monoclinic In8Se5S3 in No. 8 by HSE06+D3 => mixing energy relative to InS and InSe in the R-3m structure 2.989 meV per atom
rhombohedral In8SeS7 in No. 160 by rev-vdW-DF2 => mixing energy relative to InS and InSe in the R-3m structure 1.608 meV per atom